Compound  Symmetry  System  Method  Remark  Result
Cr2Se2ClI  Pmm2  Br substituting for I, 1 in 4  rSCAN  doubtful: it includes the strain energy of another functional's geometry  energy of substitution -0.60 eV
MgVCo2  P4/mmm, tetragonal  -  DFT (r2SCAN)  -  near-Fermi-level density of states (DOS, window half-width ≈ 0.2 eV) 0.483 states/eV per atom; average electron speed at the Fermi level 3.423 10⁵ m/s; spin polarization near EF 39.78 %; largest local spin magnetic moment μ_spin 1.085 Bohr magnetons
Ga5Ge(010) surface  Cmmm, orthorhombic  11.9 Å thick film  HISS  -  vacuum work function 4.44 eV
Ti4CrCN4  C2/m, monoclinic  neutral missing Ti atom (next to 1 C and 5 N), 30-atom simulation cell  DFT (r2SCAN)  not the ground state; doubtful: the average over energy may be far from the value at the Fermi level itself, and can even change the other way  near-Fermi-level density of states (DOS, window half-width ≈ 0.4 eV) 0.270 states/eV per atom
CuAl2Se3I  Cm  -  DFT (r2SCAN)  -  V/N 25.4 Å3/atom
BN (boron nitride)  F-43m, cubic  C-on-N substitution, 1 out of 27  DFT (r2SCAN)  doubtful: the moment doesn't fit the electron count, so bands are partly filled on this k-mesh  total spin moment per cell 0.777 Bohr magnetons; largest local spin magnetic moment μ_spin 0.137 Bohr magnetons
MgCdZn2Te4  Pm, monoclinic  As-on-Te substitution (next to 1 Cd, 2 Mg and 1 Zn), As doping level: 12.5%  hybrid DFT (HSE06)  doubtful  total spin moment per cell 0.000 Bohr magnetons; largest local spin magnetic moment μ_spin 0.000 Bohr magnetons
InGaAl3P5  Imm2  -  DFT (LDA)  -  calculated direct band gap 1.454 eV
RbNaSe  P4/nmm  (100) surface, 9.6 Å film  HSEsol  doubtful: it includes the strain energy of another functional's geometry  surface energy per unit area 0.34 J/m2
Co2Pt2NiAl  P4mm  -  DFT-PBEsol  -  speed of sound (shear waves, polycrystal) 2.780 km s⁻¹; Debye temperature from elastic wave velocities 399.8 K
Au3Cu  Pm-3m, cubic  Ag-on-Au substitution, 1 out of 24  AM05  -  near-Fermi-level density of states (DOS, window half-width ≈ 0.4 eV) 0.293 states/eV per atom
Nb2GaN  P63/mmc, hexagonal  neutral B in an interstitial position, supercell size: 32 atoms, reference: pure elements  hybrid DFT (HSE06)  doubtful: it includes the strain energy of another functional's geometry  E_form 1.08 eV